DFT results

Task: estimate the r²SCAN+rVV10 result for MgAgSb (F-43m).
Answer: electronic DOS at the Fermi energy 0.12 per eV per atom